Simulation summary

r2SCAN run on orthorhombic palladium rhodium telluride Pd₂RhTe₂ (Ibam) finished: electrons per atom (filled shells, Pd 4d) = 9.3, band centre from the Fermi level (filled shells, Pd 4d) = -2.95 eV, electrons per atom (filled shells, Rh 4d) = 8.3, band centre from the Fermi level (filled shells, Rh 4d) = -2.98 eV, electrons per atom (filled shells, Te 5s) = 1.8, band centre from the Fermi level (filled shells, Te 5s) = -12.40 eV